DFT results

We ran r2SCAN ΔSCF on r2SCAN+rVV10 geometries on a surface Hf atom (bonded to 5 O and F, and to Cl of the adsorbate; 3.4 Å below the adsorbate-free surface's top heavy atom) beside reacted Si2Cl6 (split into Cl5FSi2 (with F from the slab, on Hf) and Cl (on Hf)) on amorphous HfO2 with 6.7 F per nm² (coverage 0.84 per nm²) (remark: its lab check passed, but had no case like this; one small patch, and a learned potential made the glass; the surface is metastable, as it has a lower form; other products may be lower; less sure for a transition metal in a compound) and found that its hafnium 4f7/2 core-electron binding energy shift (ΔCEBE) from the same level in the substrate is 0.69 eV, its initial-state contribution to the Hf 4f7/2 core-level shift relative to the substrate peak is 0.64 eV and its ΔBE_final(Hf 4f7/2) vs. substrate peak is 0.05 eV.